Formula, Symmetry, System, Functional, Remark, Substitution energy E_sub [eV]
zinc indium selenide (ZnIn2Se4), -, "Cu substitutional on Zn (CuZn) in a sheet, 1 in 4", DFT (r2SCAN), -, 1.63
tetragonal NiMgCaGe2, I-4m2, "Zr substitutional on Ca (ZrCa), 1 in 5", rVV10, doubtful: it includes the strain energy of another functional's geometry, 0.61
rhombohedral ordered In1.5Ga0.5O3, R-3, "Sn substitutional on Ga (SnGa) (site 1 of 2), 1 in 4", PET-OMat-S (machine-learned potential), -, 0.98
monoclinic Ni5Si2, P2/m, "Pt substitutional on Ni (PtNi) (11-fold site), 1 in 20", DFT-PBEsol, -, -0.06
LiTlPb2O6, R3, "Sc substituting for Pb (site 2 of 2), 1 in 8", DFT (r2SCAN), -, -5.18
rhombohedral Co7IrSi8, R3, "Fe substitutional on Co (FeCo) (site 3 of 3), 1 in 14", hybrid DFT (HSE06), doubtful: it includes the strain energy of another functional's geometry, 1.07
monoclinic InYBa2Se5, P21, "As substitutional on Se (AsSe) (next to 1 Y), 1 in 20", DFT (r2SCAN), -, 2.76
Sr4Fe4O11, Cmmm, "Se substituting for O (site 2 of 3), 1 in 22", DFT-PBEsol, not the ground state, 4.85
tetragonal InPd6Ti, P4/mmm, "vanadium substitutional on Ti, 1 in 4", DFT-PBEsol, -, 1.63
YRh2NiSi2, Imma, "Pt substituting for Ni, 1 in 6", DFT-PBEsol, -, -0.32
monoclinic HfGe2SiO8, C2/m, "Sb substitutional on Ge (SbGe), 1 in 4", DFT (r2SCAN), doubtful, 2.94
tetragonal Ga2Se2Te, I41md, "Bi substitutional on Te (BiTe), 1 in 6", SCAN+rVV10, doubtful: it includes the strain energy of another functional's geometry, 1.36
CuAu-ordered copper indium sulfide, -, "P substitutional on S (PS), 1 in 16", DFT-PBEsol, -, 1.17
tetragonal Ni2Ir, I4/mmm, "Cu substitutional on Ni (CuNi), 1 in 18", DFT (r2SCAN), -, 0.16
rhombohedral CuCo3TaTi, R3m, "Hf substitutional on Ti (HfTi), 1 in 4", PET-OMAD-S (machine-learned potential), -, -0.11
orthorhombic LuAP (LuAlO3), Imma, "In substitutional on Al (InAl), 1 in 8", DFT-PBEsol, -, 5.34